## ZnGe2I6 [Pm]
DFT-r2SCAN results
calculated bandgap energy: 2.33 eV